Calculations on MnIr [Pmma] with optB88-vdW yield a calculated band gap of 0.00 eV.
Calculations on HfTiSe2Te2 [P-3m1] (+0.5% uniaxial strain along [11-20]) with rVV10 yield a calculated band gap of 0.00 eV.
Calculations on AuGaO2 [R-3m] (at 5 GPa) with DFT-HSE06 yield a calculated band gap of 1.11 eV.
Calculations on CuAu-I-type MnPd with rSCAN yield a calculated band gap of 0.00 eV.
With DFT-HSE06, we obtain for BaMgAg [P-6m2] a calculated band gap of 0.00 eV.
Calculations on NaBiSTe [R3m] with DFT-HSE06 yield a calculated band gap of 1.99 eV.
Calculations on ordered Cs0.4Li0.6At [C2/m] (+1.2% biaxial strain in the (100) plane) with HISS+SOC yield a calculated band gap of 3.10 eV.
Calculations on MgCd5S6 [Cm] (-3.6% biaxial strain in the (010) plane, other dimensions held) with DFT-r2SCAN yield a calculated band gap of 2.01 eV.
Calculations on ordered In0.4Al0.6As0.6P0.4 [Imm2] (at 4 GPa) with r2SCANh yield a calculated band gap of 2.02 eV.
With DFT-HSE06, we obtain for In2AlAs2Sb [P3m1] (on the lattice of In2AlP2Sb) a calculated band gap of 0.37 eV.
With r2SCAN+rVV10, we obtain for CdCo2O3 [P3m1] (remark: not the ground state) a calculated band gap of 0.00 eV.
With DFT (LDA), we obtain for HfMoGe [Pnma] (+1.5% uniaxial strain along [010]) a calculated band gap of 0.00 eV.